According to PBEsol on r2SCAN geometries, Zn_Ni in a-Ni50Ta50 (mean across local environments, one per site) (remark: not checked against measurements; a learned potential made the glass; only 2 sites gave a value; sites were chosen for an easy hop of the host's atom) has a binding energy to a neighbouring Ni vacancy (positive if they attract) of -0.06 eV and a barrier to hop into a neighbouring Ni vacancy of 1.45 eV.